DFT results

formula; symmetry; system; theory; result
BaCdTiSe₄; P2₁/m, no. 11; lattice parameters set to BaSrTiSe₄ values; r2SCAN; "average distance from each atom to its closest neighbor 2.551 Å; mean Cd-site bond distance (CN = 6) 3.013 Å"
Ti₂NbSb; P4/mmm, no. 123; lattice parameters set to Hf₂NbSb values; r2SCAN; "average distance from each atom to its closest neighbor 2.988 Å; mean Ti-site bond distance (CN = 10) 3.027 Å"
Ti₃VO₈; Immm, no. 71; +1.5% biaxial strain in (100), no Poisson relaxation; r2SCAN; "average distance from each atom to its closest neighbor 1.951 Å; shortest O–neighbor distance in the first coordination shell 1.940 Å; maximum distance from O to its first-shell neighbors 2.002 Å"
C₁₀H₁₀F₆ClN₂P; C2/m, no. 12; +3% shear deformation between [100] and [010]; HSE06+D3; "average distance from each atom to its closest neighbor 1.251 Å; shortest P–neighbor distance in the first coordination shell 1.614 Å; maximum distance from P to its first-shell neighbors 1.615 Å"
K₃Na₆SbAs₂O₁₂; I222, no. 23; lattice parameters set to Rb₃Na₆SbAs₂O₁₂ values; HSE06; "average distance from each atom to its closest neighbor 2.040 Å; mean first-shell distance ⟨R⟩ for the K site 2.937 Å"
BaYLiSSe₂; Cmcm, no. 63; lattice parameters set to BaScLiSSe₂ values; r2SCAN; "average distance from each atom to its closest neighbor 2.585 Å; mean Y-site bond distance (CN = 6) 2.778 Å"
CrPtF₆; P1̄, no. 2; lattice parameters set to CuPtF₆ values; PBEsol; "average distance from each atom to its closest neighbor 1.899 Å; mean Cr-site bond distance (CN = 6) 1.894 Å"
PdAu3Ga6; P3m1; on the lattice of PdAu3Sn6; PBEsol; "average distance from each atom to its closest neighbor 2.735 Å; mean first-shell distance ⟨R⟩ for the Ga site 2.993 Å"
CNb₂; P3̄m1, no. 164; lattice parameters set to CV₂ values; r2SCAN; "average distance from each atom to its closest neighbor 2.049 Å; mean Nb-site bond distance (CN = 3) 2.049 Å"
VF₃; Pm3̄m, no. 221; udud magnetic order; PBEsol; average distance from each atom to its closest neighbor 1.918 Å
Y₄CuAuZn₂; Pmm2, no. 25; lattice parameters set to Y₄CdAuZn₂ values; r2SCAN; "average distance from each atom to its closest neighbor 3.090 Å; mean Cu-site bond distance (CN = 14) 3.326 Å"
Ta₂Ti₃Si₄; P2₁/c, no. 14; lattice parameters set to Zr₂Ti₃Si₄ values; r2SCAN; "average distance from each atom to its closest neighbor 2.559 Å; mean Ta-site bond distance (CN = 7) 2.814 Å"